Computed values

Within RPBE ΔSCF on r2SCAN+rVV10 geometries, a surface Mo atom (bonded to H, O and 10 Mo; 1.1 Å below the adsorbate-free surface's top heavy atom) beside intact adsorbed GeH4 on Mo(110), with half a layer of O in threefold hollows (2×1) (coverage 0.89 per nm²) (remark: its lab check passed, but had no case like this; at best metastable, as a reacted form is lower) is found to have a core-level Mo 3d5/2 binding energy (from the Fermi level, calibrated to one measured line) of 228.01 eV and a core-level Mo 3d5/2 binding-energy shift (relative to the substrate's own line) of 0.11 eV.